Computed values

At the r²SCAN level, the (110) surface of Ag2CdGeS4 [Pna21] (ending in S over Ag3GeS) shows an occupied surface-state level above the bulk VBM of 0.31 eV and an azimuthally averaged tensile surface stress of 0.1 N/m. According to r²SCAN+U, the (0 1 0) surface plane of Ni-diopside (CaNiSi₂O₆) (top layer half a layer of O, then Ca) has an occupied surface-state level above the bulk VBM of 0.20 eV, a depth of empty surface states below the conduction band minimum of 1.22 eV and an azimuthally averaged tensile surface stress of 1.1 N/m. According to r²SCAN+rVV10, the (1 0 1) surface plane of cesium tetrathiotungstate (Cs₂WS₄) [Pnma] (top layer 2 S, then Cs) has an occupied surface-state level above the bulk VBM of 0.49 eV and an azimuthally averaged tensile surface stress of 0.0 N/m. According to r²SCAN, the (01-12) surface of Ag2Nb4O11 [R-3c] (ending in 0.5 O (out of AgO) over half a plane of NbO, AgO0.5 (out of AgO) and O) has an occupied surface-state level above the bulk VBM of 0.18 eV and an azimuthally averaged tensile surface stress of 0.2 N/m. According to r²SCAN, a (0 1 0)-oriented Au1 Na1 O14 S4 surface [P2₁/c] (top layer O, then O, S and 2 O) has an occupied surface-state level above the bulk VBM of 0.16 eV and an azimuthally averaged tensile surface stress of 0.1 N/m. At the r²SCAN level, a (1 1 0)-oriented Ca1 Nb1 O4 surface [P1̄] (top layer O, then O and CaNb) shows an occupied surface-state level above the bulk VBM of 0.26 eV and an azimuthally averaged tensile surface stress of 1.0 N/m. At the r²SCAN level, a (1 0 1̄)-oriented monoclinic silver carbonate surface (top layer 2 O, then C) shows an occupied surface-state level above the bulk VBM of 0.23 eV and an azimuthally averaged tensile surface stress of 0.5 N/m. At the r²SCAN level, a (0 1 0)-oriented Cr1 S6 Sc1 Y2 surface [P2₁/c] (top layer S, then S and Y) shows an occupied surface-state level above the bulk VBM of 0.15 eV, a depth of empty surface states below the conduction band minimum of 0.24 eV and an azimuthally averaged tensile surface stress of 0.6 N/m. At the r²SCAN level, a (1 0 1)-oriented O1 Pr1 Sb1 Zn1 surface [P4/nmm] (top layer Sb, then ZnO) (remark: 4f levels left out) shows an occupied surface-state level above the bulk VBM of 0.32 eV and an azimuthally averaged tensile surface stress of 0.6 N/m. According to r²SCAN, a (1 0 0)-oriented β-Gd₂B₄O₉ surface (top layer O, then half a layer of B, O, Gd, O and 3 O) has an occupied surface-state level above the bulk VBM of 0.30 eV, a depth of empty surface states below the conduction band minimum of 0.35 eV and an azimuthally averaged tensile surface stress of 0.6 N/m. According to r²SCAN, a (101̄4)-oriented B2 In1 O6 Y1 surface [R3̄] (top layer O, then O and YInB₂O₂) has an occupied surface-state level above the bulk VBM of 0.48 eV, a depth of empty surface states below the conduction band minimum of 0.31 eV and an azimuthally averaged tensile surface stress of 1.6 N/m. At the r²SCAN level, the (110) surface of spinel MgGa2O4 [Fd-3m] (ending in half a plane of O over half a plane of Ga, half a plane of O and MgGaO2) shows an occupied surface-state level above the bulk VBM of 0.73 eV, a depth of empty surface states below the conduction band minimum of 0.40 eV and an azimuthally averaged tensile surface stress of -0.5 N/m.